InBiTe₂(11-20) slab (R3m), t_film = 13.1 Å | HSE06 | conduction band minimum below the vacuum level: 3.67 eV
CrSnO₄(100) slab (I-4m2), t_film = 5.7 Å | HISS (remark: doubtful: this k-mesh is coarse for a metal) | conduction band minimum below the vacuum level: 5.73 eV
MgCd₂Se₃(10-10) slab (P-3m1), t_film = 13.7 Å | TASK | conduction band minimum below the vacuum level: 4.54 eV
H2P2ZrO6 (P-3), sheet, 2 layers | HSE06+D3 | conduction band minimum below the vacuum level: 1.48 eV